compound & symmetry & theory & formation energy [eV/atom] \\
\hline
ScZrMnCo3 & R3m & r2SCAN & -0.26 \\
hexagonal PdSe & P6_3/mmc & r²SCAN+rVV10 & -0.31 \\
triclinic O48Pm15SbSe8 & P1 & r2SCAN & -2.40 \\
Sr2CuGe2O7 & P-421m & r2SCAN & -2.18 \\